Computed values

When the etch step (*O)SiF3 + FNO(g) → *ONO + SiF4(g) (FNO breaking the last Si-O back bond; once the site has reacted with 2 HF) on α-cristobalite SiO2(101) surface with a coverage of 4.9 F/nm² (cell area 1.63 nm²) is calculated with r2SCAN+rVV10 (remark: not checked against measurements), the reactant adsorption energy (negative if bound) is -0.55 eV, the relative energy of the separated products (separated reactants = 0) is -0.06 eV, the energy of reaction for the most favourable site examined, with reactants and products at infinite separation is -0.11 eV, the ΔE (separated reactants → adsorbed products) is -0.40 eV and the E_des of the gaseous product is 0.34 eV. We ran r2SCAN+rVV10 on the reaction H2Se(g) → SeH* + H* (dissociative adsorption) at the two atoms of one dimer (bare Si and bare Si) on otherwise H-covered Si(001) with a (2×1) reconstruction (2.36 nm² supercell) (remark: not checked against measurements) and found that its adsorption energy before reaction (negative if bound) is -0.79 eV and its E(product) − E(separated reactants) is -2.89 eV.